Calculated properties

Compound; Symmetry; System; Method; Result
monoclinic Mn3FePb2F12; C2; -; HSE06; ΔH_f -2.68 eV/atom
argyrodite Li6PO5Cl; -; -; r²SCAN; volume per atom 10.6 Å^3/atom
K3AlP2; C2/c; -; r²SCAN; ΔH_f -0.47 eV/atom
monoclinic TlCuTiS3; P21/m; -; HSE06; calculated direct band gap 1.245 eV
Li2SiTeO6; R3; -; AFQMC; cohesive energy per atom 4.774 eV/atom
triclinic PdS6Br2; P-1; -1% uniaxial strain along [001]; rev-vdW-DF2; volume per atom 23.4 Å^3/atom
monoclinic Pb4SSe2Te; C2/m; +1.5% biaxial strain in the (001) plane; r²SCAN; "strain energy E_s 3.813 meV/atom; mean biaxial stress (tension positive) 1.361 GPa"
monoclinic Y5O7; C2/m; -; MS-PBEl; DOS within ~0.4 eV of E_F 0.120 states/eV per atom